When free carriers (electrons) in ordered GeTe0.25Se0.75 [Pmn21] is calculated with r2SCAN with spin–orbit coupling (remark: The undoped crystal's own electrons and holes change the coefficient by 10 μV/K or more up to 10¹⁸ per cm³ at 600 K and up to 10¹⁹ at 900 K, and the second set's often at heavier doping and lower temperature too. Those values, of which some even have their sign reversed, hang on the gap, and on giving electrons and holes the same relaxation time. r2SCAN usually makes a gap too narrow. HSE06 gives these bands a gap of 0.81 eV), the maximum PF/τ at 300 K with a Seebeck coefficient of at least 100 μV/K in magnitude is 10 ×10¹⁰ W/(m K² s).
We ran r2SCAN+rVV10 and r2SCAN on ordered MgTe0.5S0.5 [I-42d] (remark: signs depend on the cell's orientation) and found that its piezoelectric strain coefficient d14 is -9.8 pC/N and its piezoelectric strain coefficient d36 is -9.2 pC/N.
When hole-type charge carriers in Sr2(O2)F2 [C2/m] is calculated with HSE06 with spin–orbit coupling, the absolute Seebeck coefficient S(T = 600 K) at doping level N = 1e+18 cm⁻³ is 717 μV/K, the absolute Seebeck coefficient S(T = 600 K) at doping level N = 1e+19 cm⁻³ is 519 μV/K, the absolute Seebeck coefficient S(T = 600 K) at doping level N = 1e+20 cm⁻³ is 320 μV/K and the absolute Seebeck coefficient S(T = 600 K) at doping level N = 1e+21 cm⁻³ is 130 μV/K.
We ran r2SCAN on Y2MgF8 [C2/m] (remark: without LO-TO splitting) and found that its top zone-centre optical mode is 606 cm-1.